Computed values

According to r2SCAN, Co(i) in ferroelectric LiTaO3 (space group R3c) (remark: a lower state may be missing) has a number of singly occupied orbitals in the +4 charge state of 1, a number of singly occupied orbitals in the +3 charge state of 0.0, a number of singly occupied orbitals in the +2 charge state of 3, a number of singly occupied orbitals in the +1 charge state of 2, a Co site-projected magnetic moment inside the PAW augmentation sphere, defect charge +4 of 0.87 Bohr magnetons and a Co site-projected magnetic moment inside the PAW augmentation sphere, defect charge +2 of 2.60 Bohr magnetons. At the r²SCAN+rVV10 level, a C atom (in a molecule with no bond to the surface; bonded to 2 O and C) of intact adsorbed EtCOOH on β-Si3N4(0001) (6.0 NH2/nm², 6.0 NH/nm²) (at a coverage of 0.67/nm²) shows a min. C-O bond distance of 1.22 angstrom, a distance from C to its farthest bonded O neighbor of 1.32 angstrom, a d(C–C) of 1.51 angstrom and a height above the topmost non-hydrogen atom of the adsorbate-free surface of 2.4 angstrom.